Simulation summary

Within r²SCAN+rVV10, NbNi2 (#139) is found to have a mean density of states in a window of roughly ±0.2 eV centred on EF of 0.505 states/eV per atom and a ⟨vF⟩ of 3.791 10⁵ m/s. Within GGA-PBEsol, Pb at the Ga position (Pb_Ga) in Hf6RuGa2 (#189) (substitution level 1/6) is found to have a mean density of states in a window of roughly ±0.4 eV centred on EF of 0.918 states/eV per atom. A neutral Rh vacancy (V_Rh) in Zr2RhPt3Si4 (#115) (40-atom supercell) was studied in vdW-DF, where its mean density of states in a window of roughly ±0.4 eV centred on EF equals 0.306 states/eV per atom. The (101) surface of Zr5Ga3 (I4/mcm) (9.5 Å film) was studied in PET-OMAD-S (machine-learned potential), where its surface energy equals 1.69 J/m². An atomically thin sheet of V2MnBr6 (#12) (thickness of 2 layers) was studied in DFT-LDA (remark: not the ground state), where its largest on-site spin moment equals 4.592 μB. Within HSE06 hybrid DFT, N at the C position (N_C) (site 3 of 8) in Ta3Si5C8 (#156) (doped with 3.12% nitrogen) is found to have a mean density of states in a window of roughly ±0.4 eV centred on EF of 0.214 states/eV per atom. A neutral Y antisite on the Mg site (Y_Mg) (next to 10 Mg, 1 Mn and 1 Y) in Mg14YMn (#187) (32-atom cell, chemical potentials of the pure elements) was studied in r2SCAN meta-GGA (remark: doubtful: it includes the strain energy of another functional's geometry), where its ΔEf equals 0.03 eV. Hf3MnRu2 (#123) was studied in PBEsol+DMFT, where its largest persistent d-electron local moment in the paramagnet equals 0.516 μB, its instantaneous d-shell moment (maximum over sites) equals 1.880 μB and its quasi-particle mass in units of the bare band mass equals 1.403.